Simulation summary

crystal & symmetry & system & method & remark & result \\
\hline
hexagonal lanthanum sesquioxide & - & Auᵢ diffusion, q=+1 & r²SCAN & - & migration barrier in the (0 0 1) plane 0.48 eV; upper limit of the migration energy for three-dimensional diffusion 1.49 eV \\
diamond-cubic germanium & - & Niᵢ diffusion, q=0 & r²SCAN & - & migration energy for three-dimensional diffusion 0.33 eV \\
zinc blende ZnTe & - & Ga–vacancy pair moving on the Zn sublattice, q=-1 & RPA+ on HSE06's orbitals & this method missed its lab check & migration energy for three-dimensional diffusion 1.68 eV \\
ZnO & - & Li migration by the vacancy mechanism, wurtzite, on Zn's site, paired with a vacancy of Zn, charge -3 & RPA+ on r2SCAN's orbitals & The guest and the vacancy have formal charges of one sign, so they may repel, and be kept together only by the definition; this method missed its lab check & migration barrier in the (0 0 1) plane 1.08 eV \\
4H-carborundum & - & Auᵢ diffusion, q=+1 & CCSD(T) embedded in RPA+ & r2SCAN's value in the smaller cell, where this and the later corrections are taken, differs from the larger cell's by 0.27 eV; this method missed its lab check & migration barrier in the (0 0 1) plane 0.78 eV \\
C & Fd-3m & Mn migration by the interstitial mechanism, diamond-cubic, charge 0, unpaired electrons: 1 & r²SCAN & If the spin changes on the way, to 3 unpaired electrons, the barrier in r2SCAN could be as low as 1.38 eV; If the spin changes on the way, to 3 unpaired electrons, the barrier in HSE06 could be as low as 0.82 eV & migration barrier in all three dimensions 1.73 eV \\
ordered zinc blende InGaAs₂ & - & Moᵢ diffusion, q=+2, unpaired electrons: 2 & r²SCAN & The search reached its limit of time before it had tried every likely hop, so a lower path is likelier than usual; If the spin changes on the way, to 4 unpaired electrons, the barrier in r2SCAN could be as low as 0.62 eV; If the spin changes on the way, to 4 unpaired electrons, the barrier in HSE06 could be as low as 0.62 eV & migration barrier in the (0 0 1) plane 0.85 eV; upper limit of the migration energy for three-dimensional diffusion 1.15 eV \\
bcc elemental tantalum & - & Hᵢ diffusion & r²SCAN & - & migration barrier in all three dimensions 0.19 eV \\
tetragonal strontium titanium trioxide & - & Laᵢ diffusion, q=+3 & r²SCAN & In r2SCAN a form with the displaced host atom further from the guest, or the host further rearranged, lies up to 0.8 eV below the lowest compact form & migration barrier in all three dimensions 1.70 eV \\
zinc blende ZnS & - & Gaᵢ diffusion, q=+3 & HSE & this method missed its lab check & migration energy for three-dimensional diffusion 2.14 eV \\
zinc blende aluminium arsenide & - & Moᵢ diffusion, q=0 & r²SCAN & At the highest saddle the closed shell isn't the lowest electronic state; If the spin changes on the way, to 4 unpaired electrons, the barrier in r2SCAN could be as low as 2.25 eV; If the spin changes on the way, to 4 unpaired electrons, the barrier in HSE06 could be as low as 2.22 eV; If the spin changes on the way, to 2 unpaired electrons, the barrier in r2SCAN in the smaller cell could be as low as 2.72 eV & migration energy for three-dimensional diffusion 3.23 eV \\
orthorhombic yttrium(III) fluoride & - & Nᵢ diffusion, q=-3 & RPA+ on r2SCAN's orbitals & r2SCAN's barrier changed by +0.31 eV from the smaller supercell to the larger, so it may not be converged in the cell's size; this method missed its lab check & migration energy Em parallel to [0 0 1] 1.61 eV \\